Computed values

We ran DFT (r2SCAN) on Y3Mg3PtCuAg [P-6] and found that its nearest neighbours (Mg–Cu) is 2.70 Å, its nearest neighbours (Y–Pt) is 2.94 Å and its nearest neighbours (Mg–Ag) is 2.95 Å. We ran DFT (r2SCAN) on Pt2Cm2O7 [Fd-3m] and found that its nearest neighbours (Pt–O) is 2.04 Å and its nearest neighbours (Cm–O) is 2.25 Å. When Cs3RbAu6S5 [P31m] is calculated with r2SCAN+rVV10, the nearest neighbours (Au–S) is 2.31 Å, the nearest neighbours (Rb–S) is 3.41 Å and the nearest neighbours (Cs–S) is 3.48 Å. When L11 PtAg [R-3m] is calculated with DFT (r2SCAN), the nearest neighbours (Ag–Ag) is 2.79 Å and the nearest neighbours (Pt–Pt) is 2.79 Å. When Cs2PbSnI6 [P4/mmm] is calculated with r2SCAN+rVV10, the nearest neighbours (Sn–I) is 3.07 Å, the nearest neighbours (Pb–I) is 3.11 Å and the nearest neighbours (Cs–I) is 4.37 Å. When C14H12N2O4 [P-1] is calculated with r2SCAN+rVV10, the nearest neighbours (H–O) is 1.02 Å, the nearest neighbours (C–H) is 1.08 Å, the nearest neighbours (C–O) is 1.23 Å, the nearest neighbours (C–N) is 1.34 Å and the nearest neighbours (C–C) is 1.39 Å. When Na3U2TaN6 [C2/m] is calculated with DFT (r2SCAN), the nearest neighbours (Ta–N) is 2.14 Å, the nearest neighbours (U–N) is 2.26 Å and the nearest neighbours (Na–N) is 2.56 Å. When MnPdSb4 [P2/m] is calculated with DFT (r2SCAN), the nearest neighbours (Pd–Sb) is 2.68 Å and the nearest neighbours (Mn–Sb) is 2.69 Å. When RaSrMgSb2 [Cmc21] is calculated with r2SCAN+rVV10, the nearest neighbours (Mg–Sb) is 2.88 Å, the nearest neighbours (Sr–Sb) is 3.29 Å and the nearest neighbours (Ra–Sb) is 3.61 Å. When Ba2HoCu4O8 [Cmmm] is calculated with DFT (r2SCAN), the nearest neighbours (Cu–O) is 1.82 Å, the nearest neighbours (Ho–O) is 2.38 Å and the nearest neighbours (Ba–O) is 2.74 Å. We ran r2SCAN+rVV10 on C4H9Cl3Sn [P21/m] and found that its nearest neighbours (C–H) is 1.09 Å, its nearest neighbours (C–C) is 1.52 Å, its nearest neighbours (Sn–C) is 2.22 Å and its nearest neighbours (Sn–Cl) is 2.35 Å. We ran DFT (r2SCAN) on Sr3Cu4Sn4 [Immm] and found that its nearest neighbours (Cu–Sn) is 2.56 Å and its nearest neighbours (Sr–Cu) is 3.38 Å. We ran DFT (r2SCAN) on CaRh6Ge4 [P-6m2] and found that its nearest neighbours (Rh–Ge) is 2.46 Å and its nearest neighbours (Ca–Ge) is 3.10 Å. When Li2SrCl4 [I-42d] is calculated with DFT (r2SCAN), the nearest neighbours (Li–Cl) is 2.38 Å and the nearest neighbours (Sr–Cl) is 2.89 Å. We ran DFT (r2SCAN) on Na2MgZrS4 [P2/m] and found that its nearest neighbours (Zr–S) is 2.56 Å, its nearest neighbours (Mg–S) is 2.61 Å and its nearest neighbours (Na–S) is 2.81 Å. We ran DFT (r2SCAN) on Ba2ScZrO6 [Fm-3m] and found that its nearest neighbours (Zr–O) is 2.09 Å, its nearest neighbours (Sc–O) is 2.10 Å and its nearest neighbours (Ba–O) is 2.97 Å. We ran DFT (r2SCAN) on Fe3Ni4Rh [Pmma] and found that its nearest neighbours (Fe–Ni) is 2.49 Å, its nearest neighbours (Ni–Ni) is 2.50 Å and its nearest neighbours (Fe–Rh) is 2.53 Å. We ran r2SCAN+rVV10 on Tl3NdPm2S6 [C2/m] and found that its nearest neighbours (Pm–S) is 2.83 Å, its nearest neighbours (Nd–S) is 2.84 Å and its nearest neighbours (Tl–S) is 3.22 Å. When Sr4Au2Bi5 [P2/m] is calculated with r2SCAN+rVV10, the nearest neighbours (Au–Au) is 2.78 Å, the nearest neighbours (Au–Bi) is 2.96 Å, the nearest neighbours (Sr–Au) is 3.22 Å, the nearest neighbours (Bi–Bi) is 3.29 Å and the nearest neighbours (Sr–Bi) is 3.43 Å. We ran DFT (r2SCAN) on Mg6AlS8 [Fm-3m] and found that its nearest neighbours (Al–S) is 2.44 Å and its nearest neighbours (Mg–S) is 2.58 Å. When Rb2TiSi6O15 [Cc] is calculated with DFT (r2SCAN), the nearest neighbours (Si–O) is 1.59 Å, the nearest neighbours (Ti–O) is 1.93 Å and the nearest neighbours (Rb–O) is 2.93 Å. When NbV2Sn [Ama2] is calculated with DFT (r2SCAN), the nearest neighbours (Nb–V) is 2.55 Å, the nearest neighbours (V–V) is 2.55 Å and the nearest neighbours (V–Sn) is 2.82 Å. When Cs2BaNpF8 [I-4m2] is calculated with DFT (r2SCAN), the nearest neighbours (Np–F) is 2.29 Å, the nearest neighbours (Ba–F) is 2.73 Å and the nearest neighbours (Cs–F) is 2.90 Å. We ran r2SCAN+rVV10 on Fr2KTlBr6 [Fm-3m] and found that its nearest neighbours (Tl–Br) is 2.73 Å, its nearest neighbours (K–Br) is 3.06 Å and its nearest neighbours (Fr–Br) is 4.10 Å. When CoIr [Pmmn] is calculated with DFT (r2SCAN), the nearest neighbours (Co–Ir) is 2.51 Å. When Hf3PdAu2Al3 [P-62m] is calculated with DFT (r2SCAN), the nearest neighbours (Au–Al) is 2.60 Å, the nearest neighbours (Pd–Al) is 2.62 Å and the nearest neighbours (Hf–Pd) is 2.81 Å. When Li4Ni3Sb(PO4)4 [Pm] is calculated with r2SCAN+U, the nearest neighbours (P–O) is 1.51 Å, the nearest neighbours (Ni–O) is 1.97 Å, the nearest neighbours (Li–O) is 2.03 Å and the nearest neighbours (Sb–O) is 2.16 Å. When Ba4RhTi3O12 [P3m1] is calculated with DFT (r2SCAN), the nearest neighbours (Ti–O) is 1.88 Å, the nearest neighbours (Rh–O) is 1.96 Å and the nearest neighbours (Ba–O) is 2.77 Å. When HfV2Se6 [C2/m] is calculated with r2SCAN+rVV10, the nearest neighbours (V–Se) is 2.44 Å and the nearest neighbours (Hf–Se) is 2.62 Å. We ran r2SCAN+rVV10 on CuNi2Te3 [P21/m] and found that its nearest neighbours (Ni–Te) is 2.41 Å and its nearest neighbours (Cu–Te) is 2.52 Å. We ran r2SCAN+rVV10 on KAgHgBr5 [C2/c] and found that its nearest neighbours (Hg–Br) is 2.59 Å, its nearest neighbours (Ag–Br) is 2.60 Å and its nearest neighbours (K–Br) is 3.33 Å. We ran DFT (r2SCAN) on Li3Cu4F12 [Im-3] and found that its nearest neighbours (Li–F) is 1.96 Å and its nearest neighbours (Cu–F) is 1.97 Å.